Computed values

[r2SCAN] Cd1 Pt4 [R-3m]: E_form = -0.08 eV atom⁻¹
[PBEsol] Cr1 Li2 O2 [P-3m1] (remark: not the ground state): total magnetic moment per atom = 0.57 Bohr magnetons per atom
[HSE06] wurtzite AlP [P63mc], (0001) biaxial strain, ε = -1.6%: computed minimum direct energy gap = 3.541 eV; vs measured: unstrained AlP (phase not stated): smallest direct gap = 3.62 eV (77 K)
[rVV10] As1 S4 Sc1 [P-1] (remark: doubtful): m_h* (harmonic average over directions) = 1.220 m_e
[r2SCAN] NaLi2LaBi2 [P-3m1]: E_form = -0.88 eV atom⁻¹
[PBEsol] As2 Ga3 N1 [P3m1], (10-10) biaxial strain, ε = -1.2%: computed bandgap = 0.00 eV
[r2SCAN+D3(BJ)-ATM] O5 Se1 Sr1 Zn1 [C2/c]: m_h* (harmonic average over directions) = 2.122 m_e
[r2SCAN] Ba1 Ca1 Se4 Sr2 [Cmmm], (010) biaxial strain, ε = +1.5%: maximum first-shell bond length around strontium = 3.191 angstrom, (010) out-of-plane strain = -0.491 %
[optB86b-vdW] Ca1 Ge1 S2 [Pm]: computed minimum direct energy gap = 0.805 eV
[MACE-MPA-0 (machine-learned potential)] Cu1 In1 Pd1 [C2/m]: Voigt–Reuss–Hill shear modulus = 32.04 GPa, VRH Young's modulus = 87.35 GPa, VRH Poisson's ratio = 0.363, aggregate compressional wave velocity V_P = 3.911 km/s, polycrystalline shear wave velocity = 1.813 km/s, Debye temperature from elastic constants = 240.4 K
[PBEsol+DMFT] K2AgRhH6 [P-3m1]: highest long-lived on-site d-electron moment in the paramagnetic (PM) phase = 0.018 μ_B, largest instantaneous d-shell moment m_inst = 1.066 μ_B
[r2SCAN] ramsdellite TiO2, under biaxial strain of +2.4% in the (100) plane, other dimensions fixed: strain-induced change in total energy = 10.97 meV/atom, average in-plane stress (tensile positive) = 6.094 GPa
[LDA] Br2 F4 Rb2 S1 [I4/mmm]: E_form = -1.97 eV atom⁻¹
[HSE06] ordered In0.25Al0.75P [P3m1]: computed bandgap = 2.19 eV
[r2SCAN] Mo1 N3 Sc1 [Pmc21]: m_h* (harmonic average over directions) = 1.124 m_e
[HSE06] C1 Cu1 N2 [P21/c]: computed bandgap = 0.00 eV